decomposition of surface-bound RhF₆ to surface-bound RhF₅ and F on Rh(111) with 7.9 coadsorbed CO per nm², slab cell with a surface area of 1.01 nm² by optB88-vdW//rev-vdW-DF2 (remark: the same calculation in rev-vdW-DF2 missed its lab check on clean surfaces' barriers; it binds differently on the clean surface) -> energy of the transition state less that on the clean surface, both relative to the gas 1.20 eV
single-atom Al on H-saturated diamond(111) (one H per top-layer C) by PBEsol (remark: the same calculation in r2SCAN+rVV10 missed its lab check on barriers; a lower point lies beside this saddle) -> hopping diffusion barrier in the easiest direction 0.013 eV
β-Si₃N₄(0001) (NH₂: 6.0/nm², NH: 6.0/nm²), reaction Ga-N-H* + TiCl4 → Ga-N-TiCl3* + HCl (next cycle's ligand exchange; following N-H* + GaMe3 → N-GaMe2* + CH4 and then N-GaMe2* + NH3 → N-GaMe(NH2)* + CH4 and then N-GaMe(NH2)* + NH3 → N-Ga(NH2)2* + CH4; the grafted Ga is bonded to one N and one NH2 of the surface), A_cell = 1.50 nm² by r²SCAN+rVV10 -> highest occupied level of the slab (before the step, relative to vacuum) -4.49 eV, lowest unoccupied level of the slab (before the step, relative to vacuum) -0.75 eV, highest occupied level of the slab (after the step, with any gaseous product gone, relative to vacuum) -5.72 eV, lowest unoccupied level of the slab (after the step, with any gaseous product gone, relative to vacuum) -3.43 eV
tetragonal (P42/nmc) Hf0.5Zr0.5O2 with Ca on 6.25% of the cation sites and compensating vacancies on 3.12% of the O sites, clamped to the polar phase's (001) plane at -2% biaxial strain, in its own lowest orientation, one quasi-random Hf15Zr15Ca2O62 cell by r2SCAN (remark: the same calculation in r2SCAN+rVV10 missed its lab check; the tetragonal cell is distorted, and is tetragonal only on average) -> energy relative to the polar Pca21 film -17.8 meV per formula unit
silicon-doped rocksalt ZnO, dopant site fraction 2.08%, compensating cation-vacancy site fraction 2.08%, relaxed lattice parameters and positions (zero stress), one Zn₄₆SiO₄₈ SQS, no configurational averaging by r2SCAN (remark: not checked against measurements) -> lattice constant a 4.259 Å
Ta₄N₃ (space group I4/mmm), C at a vacancy trap on the N sublattice, most stable of the inequivalent N sites, C next to 6 Ta, N vacancy formation counted, C source CH₄ → H₂, removed N referenced to pure N by r2SCAN (remark: not checked against measurements) -> solution energy (without zero-point energy) 2.21 eV, solution energy (with zero-point energy) 1.67 eV
bare, unpassivated (1̄11) surface of the monoclinic polymorph of HfO₂, C atom (bonded to H, 2 C and Mg; one of 3 alike) of intact adsorbed MgCp2, coverage 0.76 × 10¹⁴ cm⁻² by r²SCAN+rVV10 (remark: partly dissociated, with a bond stretched by over 18%) -> bond length C-H 1.09 Å, shortest bond length C-C 1.40 Å, longest bond length C-C 1.42 Å, bond length C-Mg 2.39 Å, height above the adsorbate-free surface's top heavy atom 2.3 Å
m-zirconium oxide, carbon-gallium pair (C_O–Ga_Zr), charge +1, on the O site with 3 Zr at 2.05 to 2.16 Å, atom: Zr with 6 O at 2.05 to 2.28 Å and 1 C at 2.40 Å, 2.1 Å from the defect by r2SCAN -> Bader charge of Zr (ground state) 2.51 e, change in the Bader charge of Zr (from the perfect crystal) -0.16 e
Ir(111)-(2×2)-O (θ = 1/4, fcc sites), C atom (bonded to 2 H and O, and to Ir of the surface) of intact adsorbed HCHO, coverage 0.98 × 10¹⁴ cm⁻² by PBEsol ΔSCF on r²SCAN+rVV10 geometries (remark: not checked against measurements; at best metastable, as a reacted form is lower) -> core-level C 1s binding-energy shift (relative to C bonded to 2 H and O in gaseous HCHO, after adding the adsorbate-free surface's work function) -4.43 eV
BN in the cubic F-43m structure with 6.25% of the N atoms replaced by O (5.3×10²¹ cm⁻³), neutral dopants arranged periodically, fixed undoped r2SCAN cell, without spin-orbit interaction by r2SCAN (remark: not checked against measurements) -> shift on doping of the lowest level into which the conduction band edge splits -1.043 eV, spectral weight of the lowest level into which the conduction band edge splits 31 %, shift on doping of the second-lowest level into which the conduction band edge splits 0.222 eV, spectral weight of the second-lowest level into which the conduction band edge splits 66 %
reaction Co(acac)2* → Co(CH3C(O)CHC(CH2)O)(acac)* + H* on Al/Co-terminated CoAl(110), acac: acetylacetonate by optB88-vdW//rev-vdW-DF2 (remark: this method puts whole depositions too far uphill; the program warned about an electronic state) -> reaction energy (each species adsorbed separately) -0.28 eV
an O vacancy with added N near the interface of amorphous Al2O3 on amorphous InGaZn4O7, 1.9 Å into the amorphous Al2O3 from interface 1 by r2SCAN (remark: one site in one model; a metastable level in HSE06; the glass itself may hold the carrier; the defect moves or rebonds away from this site; includes a wider rearrangement of the stack; its depth differs with its charge; the same calculation in HSE06 missed its lab check) -> transition level above valence band of amorphous InGaZn4O7 (+2/+1) 0.67 eV
InAl₇N₈ (space group Cm), potassium dopant on an indium site, ordered alloy by HSE06 -> distance from the K atom to its nearest neighbour, N (charge 0) 2.28 Å, displacement of the K atom from the lattice site (charge 0) 0.21 Å
initially unpassivated, dimerized silicon (100) in the buckled p(2×2) structure, after taking up 5.1 HBr per nm² by adsorption, 1.18 nm² slab cell by r²SCAN+rVV10 (remark: a rebuilt layer, which a real surface needn't reach) -> mean Bader charge before the modification (surface Si bonded to 1 H of the added atoms) -0.20 e, mean Bader charge after the modification (surface Si bonded to 1 H of the added atoms) 0.76 e, mean length of the intact back bonds to Si before the modification (surface Si bonded to 1 H of the added atoms) 2.354 Å, mean length of the intact back bonds to Si after the modification (surface Si bonded to 1 H of the added atoms) 2.363 Å
alpha-aluminium oxide, silicon dopant on an aluminum site, total magnetic moment 0 μB for q = -1 and 1 μB for q = -2 by HSE06 (remark: it has rearranged away from the named sites; such values missed their lab check) -> relaxation energy (charge -1, from the geometry of charge -2) 2.24 eV, Huang Rhys factor (charge -1, from the geometry of charge -2) 47, effective phonon energy (charge -1, along the -1/-2 configuration coordinate) 43 meV, effective phonon energy (charge -2, along the -1/-2 configuration coordinate) 40 meV, emission width at 0 K (hole capture at charge -2) 0.66 eV
bare Ge(100) p(2×2) surface with tilted dimers, N atom (in C8H24N4Ta; bonded to 2 C and Ta; N-C 1.45 to 1.46 Å, N-Ta 1.97 Å) of reacted Ta(NMe2)5 (split into C8H24N4Ta (on Ge) and C2H6N (on Ge)), coverage 0.78 × 10¹⁴ cm⁻² by r²SCAN on r²SCAN+rVV10 geometries (remark: other products may be lower) -> Bader charge of N (ground state) -1.27 e, Bader charge of N (with the core hole, counting its charge) -1.19 e, adsorbate's gain of Bader electrons with the core hole (which overstates the charge transfer) 0.28